First-principles data

When Ge4Sb2S7 in R-3m, no. 166 (-3% strain along [1-100], no Poisson relaxation) is calculated with DFT-HSE06, the computed lowest direct band-gap energy E_dir is 0.430 eV.